DD-PBE0 on HSE06 geometries predicts that a defect pair of carbon replacing oxygen and an oxygen monovacancy in monoclinic ZrO2 (charge +1, spin 1/2, on the O site with 4 Zr at a mean 2.21 Å and the O site with 3 Zr at a mean 2.09 Å, about C1 symmetry, nucleus: Zr with 6 O at 2.06 to 2.32 Å and 1 C at 2.39 Å, 2.39 Å from the atom with the most spin) (remark: this charge is never the stable one; the isotropic part lacks core polarization) has an axial hyperfine parameter b of ⁹¹Zr (defined by A∥ = a + 2b) of -5.82 MHz.
PBEsol on HSE06 geometries predicts that a vacancy of O next to a vacancy of O in HfZrO4 in Pc (polar orthorhombic phase, Hf and Zr in alternate (001) planes, charge -1, spin 1/2, on the O site with 2 Hf and 2 Zr at a mean 2.19 Å and the O site with 2 Hf and 2 Zr at a mean 2.19 Å, about C1 symmetry, nucleus: Zr with 6 O at 2.09 to 2.33 Å, 3.44 Å from the atom with the most spin) (remark: hardly checked against measurements for such a metal; this charge is never the stable one; the orbital term is left out, and may be large; the isotropic part lacks core polarization) has an axial hyperfine parameter b of ⁹¹Zr (defined by A∥ = a + 2b) of 2.40 MHz.